DFT results

With PBEsol ΔSCF on r²SCAN geometries, we obtain for a Na atom occupying a Sr lattice site in antiferrodistortive SrTiO$_3$ (charge -1, atom: O with 2 Ti at 1.92 to 1.95 Å, 1 Na at 2.71 Å and 3 Sr at 2.73 to 2.84 Å, 2.7 Å from the defect) (remark: such values missed their lab check) an O 1s binding energy shift with respect to the corresponding site in the pristine bulk of 0.03 eV and an O 1s XPS chemical shift vs. the mean of all oxygen sites in the defect-free crystal of 0.03 eV.